Calculated properties

* CaGaAlSe2S2 [P21], +1.6% biaxial strain in the (010) plane: TASK computed Eg^dir 2.625 eV
* beta-MoSi2, +1.2% biaxial strain in the (10-10) plane: mBJ (remark: doubtful: the gap is so narrow that the bands may be crossed or inverted) computed Eg^dir 0.571 eV
* CoAsS [P213]: DD-r2SCANH computed Eg^dir 1.845 eV
* Ga4In2PAs5 [Pmm2], -3.6% uniaxial strain along [001]: evGW0@PBEsol computed Eg^dir 0.905 eV
* AgCaSeCl [R-3m], +3% biaxial strain in the (0001) plane: rVV10 computed Eg^dir 1.381 eV
* Bi2SnS2Te2 [R3m]: HSE computed Eg^dir 0.250 eV
* ScYRb2Se4 [P2/m], +2.4% uniaxial strain along [001]: mTASK computed Eg^dir 3.009 eV
* Cd3MgS2Se2 [R-3m]: HSE computed Eg^dir 1.195 eV
* In5PAs2Sb2 [Imm2]: HSE computed Eg^dir 0.277 eV
* BeK2GeTe4 [I-4], +3% biaxial strain in the (001) plane, other dimensions held: DD-r2SCANH computed Eg^dir 2.364 eV
* KGaSi [P63/mmc]: HSE computed Eg^dir 1.042 eV
* rhombohedral Al4C3 [R-3m], +3% uniaxial strain along [11-20]: evGW0@r2SCAN computed Eg^dir 2.822 eV